YScN2 (P4/mmm) was studied in LDA (remark: doubtful), where its modulus of rigidity (Hill average) equals 149.6 GPa, its isotropic Young's modulus in the Voigt–Reuss–Hill (VRH) scheme equals 358.7 GPa, its c11 equals 394.8 GPa, its c12 equals 103.9 GPa, its c13 equals 95.51 GPa and its c33 equals 409.7 GPa.

KSnPBr2 (P-6m2) was studied in PBEsol, where its modulus of rigidity (Hill average) equals 8.08 GPa, its isotropic Young's modulus in the Voigt–Reuss–Hill (VRH) scheme equals 22.06 GPa, its c11 equals 36.11 GPa, its c12 equals 28.30 GPa, its c13 equals 14.61 GPa and its c33 equals 57.03 GPa.

CdCl2-type manganous chloride was studied in LDA (remark: not the ground state), where its modulus of rigidity (Hill average) equals 14.23 GPa, its isotropic Young's modulus in the Voigt–Reuss–Hill (VRH) scheme equals 37.16 GPa, its c11 equals 75.81 GPa, its c12 equals 27.33 GPa, its c13 equals 16.82 GPa and its c33 equals 36.10 GPa.

Within PET-MAD-S 1.6 (machine-learned potential), K2Be2AsSb (P-6m2) is found to have a modulus of rigidity (Hill average) of 27.93 GPa, an isotropic Young's modulus in the Voigt–Reuss–Hill (VRH) scheme of 66.93 GPa, a c11 of 105.9 GPa, a c12 of 25.52 GPa, a c13 of 8.28 GPa and a c33 of 57.04 GPa.